HSEsol gives Cu₂Ni (I4/mmm) (on the lattice of NiAu2) a calculated E_gap of 0.00 eV.

PBEsol+DMFT predicts that NiSi (Pmmn) has a calculated E_gap of 0.00 eV. Experimentally, NiSi (Pnma) has a band gap of 0 eV (metallic, no gap).